{"compound": "ScTiN2", "space_group": "P4/mmm", "method": "r²SCAN", "modulus of rigidity [GPa]": 193, "E [GPa]": 461}
{"compound": "Li5Fe3Co2RuAs6", "space_group": "Pmm2", "method": "r²SCAN", "modulus of rigidity [GPa]": 29, "E [GPa]": 72}
{"compound": "Cu3CdTc4O12", "space_group": "Im-3", "method": "r2SCAN+U", "modulus of rigidity [GPa]": 88, "E [GPa]": 235}
{"compound": "Fe2Pd3Ge3", "space_group": "P63/mcm", "method": "r²SCAN", "modulus of rigidity [GPa]": 54, "E [GPa]": 142}